CrRh8(100) slab (I4/mmm, tetragonal), 8.0-Å-thick slab
functional: mBEEF
density of states within about 0.2 eV of the Fermi level: 1.130 states/eV per atom

PtS6SnV (Cm, monoclinic)
functional: N12
density of states within about 0.2 eV of the Fermi level: 0.463 states/eV per atom
spin polarisation near the Fermi level: 84.85 %
largest spin moment on one atom: 1.084 μB

Ga5Ti4V (P4/mmm, tetragonal)
functional: r²SCAN+D3(BJ)-ATM
density of states within about 0.2 eV of the Fermi level: 0.614 states/eV per atom

FeIr2Ti3(101) slab (P4/mmm, tetragonal), 5.6-Å-thick slab
functional: DFT-PBEsol
remark: doubtful
density of states within about 0.2 eV of the Fermi level: 0.662 states/eV per atom